DFT results

Formula, Symmetry, Method, Remark, Highest optical phonon frequency at Γ [1/cm]
Al2O5Sr2, C2/m, MACE-MPA-0 (machine-learned potential), without LO-TO splitting, 708
Ge2Pt2Si, Cm, r2SCAN meta-GGA, without LO-TO splitting, 394